Simulation summary

A neutral Si vacancy in SiO2 [I4/mcm] (24-atom cell, Si-rich) was studied in LDA (remark: doubtful: it includes the strain energy of another functional's geometry), where its energy of formation equals 14.27 eV. Within GGA-PBE, nickel replacing zinc (Ni_Zn) (site 2 of 4) in MgZn2O3 [Cm, monoclinic] (1 in 12) is found to have a M_tot per cell of 2 μB and a maximum local spin moment of 1.505 μB. Within revPBE, the (010) surface of Ga3AlP2As2 [Cm] (9.8 Å film) is found to have an IP of 5.15 eV. A neutral vanadium-on-niobium antisite in NbVN2 [Pmm2, orthorhombic] (32-atom cell, from the pure elements) was studied in GGA-PBEsol, where its energy of formation equals -0.07 eV. Within GGA-PBE, Si6BiGe5 [P1, triclinic] (close pair) (remark: doubtful: it includes the strain energy of another functional's geometry) is found to have a pair interaction energy (negative = attractive) of 0.074 eV. Within r²SCAN, HfWCN [P31m, trigonal] is found to have an electronic density of states near the Fermi level (within about 0.4 eV) of 0.386 states/eV per atom and a mixing energy relative to HfWN2 and HfWC2 in the P-6m2 structure of -71.10 meV/atom. A neutral oxygen interstitial defect (O_i) in body-centered cubic tantalum (32-atom cell, from the pure elements) was studied in GGA-PBE, where its energy of formation equals -3.47 eV. InGaSeS [P3m1] was studied in revTPSS (remark: doubtful: it includes the strain energy of another functional's geometry), where its mixing energy relative to In2SeS and Ga2SeS in the P-6m2 structure equals 30.11 meV/atom. YVSi2 [Pmc21, orthorhombic] was studied in GGA-PBEsol (remark: doubtful), where its electronic density of states near the Fermi level (within about 0.2 eV) equals 0.424 states/eV per atom. A neutral vacancy on the oxygen sublattice (V_O) (4-fold site) in Sr2RuNbO6 [I4/m, tetragonal] (30-atom cell) was studied in GGA-PBEsol, where its electronic density of states near the Fermi level (within about 0.4 eV) equals 0.311 states/eV per atom, its spin polarization ratio near the Fermi energy equals -56.25 %, its M_tot per cell equals 2.981 μB and its maximum local spin moment equals 0.767 μB. Within GGA-PBEsol, a neutral vacancy on the phosphorus sublattice (V_P) in SrSnP [P4/nmm, tetragonal] (24-atom cell, from the pure elements) is found to have an energy of formation of 1.07 eV. The (10-10) surface of Fe2Si [P-3m1] (13.6 Å film) was studied in GGA-PBE, where its magnetic moment equals 0.94 μB per atom.